DFT results

crystal  system  functional  remark  result
α-cristobalite SiO2(101) terminated by 4.9 non-geminal single silanol groups per nm²  reaction O-ZrCl3* + NH3 → O-ZrCl2(NH2)* + HCl (co-reactant's ligand exchange; following O-H* + ZrCl4 → O-ZrCl3* + HCl; the grafted Zr is bonded to one O and one OH of the surface), 1.63 nm² cell  r2SCAN+rVV10  not checked against measurements  adsorption energy of the reactant before it reacts (negative values mean binding) -1.21 eV; reaction energy from separated reactants to separated products 0.96 eV; energy change from the separated reactants to the separated products, at the energetically preferred site found 0.88 eV; reaction energy from separated reactants to adsorbed products, before desorption 0.62 eV; E_des of the gaseous product 0.34 eV
H-Si(111) surface with each top Si atom singly terminated  etch step (*Si)Si(OH)3 + HCl(g) → *SiH + SiCl(OH)3(g) (HCl breaking the last Si-Si back bond), 1.15 nm² cell  HSE06-D3(BJ)//r2SCAN+rVV10  not checked against measurements  ΔE_ads prior to reaction (< 0 when bound) -0.40 eV; reaction energy from separated reactants to separated products -0.58 eV; reaction energy from separated reactants to adsorbed products -0.94 eV; desorption energy of the gas-phase product 0.36 eV